Simulation summary

Be3CdSe8Zn4 in #35, carriers: holes by HSE06 with spin-orbit coupling where it matters, averaged at 300 K, over all directions => mean hole mass in HSE06 0.62 mₑ
As3BiLa4 in #139, (1 0 0) face by r2SCAN (remark: on (100), N next to La, H to As) => energy of NH3's fragments side by side in r2SCAN 0.44 eV
ordered BeTe0.25S0.75 in #31 by derived from a search for surface states (r2SCAN) (remark: may differ on a face or cut of like energy) => share of the crystal's semilocal gap that the face keeps 90 %
Cu4S2Te2Ti in #42 by HSE06 => magnetic moment 0.00 μB/atom
Na2BeSiSe4 in Pc by r2SCAN => magnetic moment 0.00 μB/atom
Al2Cd3F12 in #230 by r2SCAN+rVV10 => volume 12.0 Å³/atom
W3PoTe12O48 in P1 by r2SCANh => formation energy -1.13 eV/atom
FeGeMn2 in #216, (1 0 0) face by r2SCAN => surface energy 1.61 J/m2
AlBeCuHgTe4 in #82 by r2SCAN+rVV10 => calculated band gap 1.15 eV
Al3NbO12P2 in #2 by r2SCAN => density 3.48 g/cm³, energy above competing phases 52 meV/atom, cohesive energy 6.11 eV/atom
BaCu3KO6 in #63 by r2SCAN+U => mean surface energy of the equilibrium shape 0.41 J/m², share of the equilibrium shape on its main form of face 71 %, flatness of the equilibrium shape 1.47, sphericity of the equilibrium shape 0.72, formation energy of a 5 nm particle -1.216 eV per atom
LiMg2Pd in #225, (1 1 0) face by r2SCAN => surface energy 0.99 J/m2
Ca8Mn7O48Si17 in #1 by r2SCAN+U (remark: the magnetic order is undecided) => largest atomic moment 4.22 μB, magnetisation 0.06 T, lead of parallel spins over the best other order -6.8 meV per magnetic atom
AgGaK3Mg4S9Se3Y3 in #143 by r2SCAN => magnetic moment 0.00 μB/atom
Gd3HfNO5 in #36 by r2SCAN => density 8.55 g/cm³, energy above competing phases 68 meV/atom, cohesive energy 7.09 eV/atom
Si3W5 in #129, Cu in dilute solid solution by r2SCAN => heat of solution of Cu 0.64 eV, heat of solution of Cu at saturation 0.64 eV, change of volume by one atom of Cu 0.1 Å³, excess of the heat at saturation over that from the element 0.00 eV
Ca3CuNi4O15Sr3 in #146 by HSE06 => calculated band gap 2.68 eV
GeInNaO4 in #62 by r2SCAN => hole self-trapping energy 0.68 eV, depth of the self-trapped hole's level 1.81 eV
O5TiTl2 in #62 by HSE06 => calculated band gap 1.45 eV
F24P8PtTc in #215 by r2SCAN+rVV10 => volume 15.3 Å³/atom
Hf16O48RuZn15 in #1, (0 1 0) face by r2SCAN (remark: may be polar) => surface energy 1.54 J/m2
Br3CsSr in #62 by r2SCAN => formation energy -2.29 eV/atom
KRhSe2 in #166 by G0W0@r2SCAN (with r2SCAN's spin-orbit coupling added) => calculated least direct gap by G0W0 with spin-orbit coupling 1.58 eV, calculated excess of the least direct gap over the band gap by G0W0 with spin-orbit coupling 0.16 eV
Cd27Se8Te19 in #216 by HSE06 => calculated band gap 1.19 eV
IMn2Pd9 in #115 by r2SCAN (remark: the magnetic order is undecided) => largest atomic moment 4.20 μB, magnetisation 0.00 T, size of the spin polarisation at Fermi level 0.00 %, lead of parallel spins over the best other order -34 meV per magnetic atom
GaNTi2 in #63 by revTPSS => formation energy -1.23 eV/atom
K3Mo4O12 in #148 by r2SCAN+U => formation energy -2.11 eV/atom
HfNb3Se2 in Cm, (001) surface by r2SCAN => surface energy 0.52 J/m2
NbSSe in #62, (1 0 0) face by r2SCAN+rVV10 => work function 5.82 eV
B70Mg34Th in #175 by PBEsol => magnetic moment 0.00 μB/atom
Al2Ca2Cd15O32Si6 in #2 by r2SCAN => formation energy -2.13 eV/atom
Ga2NiO4 in #11 by r2SCAN+U => formation energy -1.90 eV/atom